Calculated properties

Crystal; Space group; System; Functional; Remark; Result
orthorhombic RhSi; Pnma; vacancy-assisted Pd migration, on Rh's site, paired with a vacancy of Rh, axes b < a < c; r²SCAN; -; "net Bader charge of the Pd atom in the transition state -0.66 e; μ(Pd) at the transition state 0 μB; V_rel (saddle point) 3.3 Å^3; closest Pd-Si contact in the saddle-point configuration 2.41 angstrom; closest Pd-Rh contact in the saddle-point configuration 2.89 angstrom"
RhAl; Pm-3m; Pd migration by the vacancy mechanism, on Al's site, paired with a vacancy of Al; r²SCAN; -; "net atomic charge of Pd from Bader analysis, lowest-energy state -0.39 e; magnetic moment of Pd in the lowest-energy state 0 μB; relaxation volume Ω_rel of the lowest-energy state -3.0 Å^3; nearest palladium-rhodium separation in the lowest-energy state 2.66 angstrom; nearest palladium-aluminum separation in the lowest-energy state 2.90 angstrom"
interstitial Pd in amorphous Si3N4; -; charge 0, mean over cells; r²SCAN; "a learned potential made the glass; the guest binds to a flaw of the glass in some cells"; "atoms-in-molecules charge of Pd in the pre-migration state -0.15 e; net magnetic moment (spin) before the hop 0.0 μB; minimum Pd–neighbour separation at the beginning of the migration path 2.12 angstrom; E_strain of the glass (initial state of migration) 1.87 eV"
orthorhombic ZrSi2; Cmcm; diffusion of interstitial Pd, axes c < a < b; r²SCAN; -; "net Bader charge of the Pd atom in the transition state -1.23 e; μ(Pd) at the transition state 0 μB; V_rel (saddle point) 18.4 Å^3; closest Pd-Si contact in the saddle-point configuration 2.29 angstrom; closest Pd-Zr contact in the saddle-point configuration 2.80 angstrom"
clean Pd(111); -; "surface Pd atom (bonded to 9 Pd, and to C of the adsorbate; 0.2 Å above the adsorbate-free surface's top heavy atom) beside intact adsorbed Mo(CO)6, coverage 0.95 per nm²"; r2SCAN on r2SCAN+rVV10 geometries; at best metastable, as a reacted form is lower; "atoms-in-molecules (AIM) charge on Pd in the ground state 0.06 e; final-state Bader charge of Pd, including the core-hole charge 0.25 e"
ZrB2; P6/mmm; Pd on Zr's site; r²SCAN; -; "q_Bader(Pd) -0.07 e; magnetic moment on the Pd atom 0 μB; defect relaxation volume -0.1 Å^3; shortest palladium-boron distance 2.31 angstrom"